WRhPt2 (Pmmn) by DFT-r2SCAN -> elastic constant C44 127 GPa, elastic constant C55 106 GPa, elastic constant C66 54.1 GPa
Ti6Ir5Zn (C2/m) by DFT-r2SCAN -> elastic constant C11 342 GPa, elastic constant C12 139 GPa, elastic constant C13 161 GPa, elastic constant C22 358 GPa, elastic constant C23 159 GPa, elastic constant C33 345 GPa
C4H8Br4STe (P-1) by r2SCAN+rVV10 -> elastic constant C44 5.1 GPa, elastic constant C55 4.4 GPa, elastic constant C66 4.0 GPa, elastic constant C14 0.5 GPa, elastic constant C15 -0.1 GPa, elastic constant C16 -2.5 GPa
Cr6TiP4 (P-6m2) by DFT-r2SCAN -> elastic constant C11 294 GPa, elastic constant C12 92.8 GPa, elastic constant C13 85.7 GPa, elastic constant C33 199 GPa, elastic constant C44 115 GPa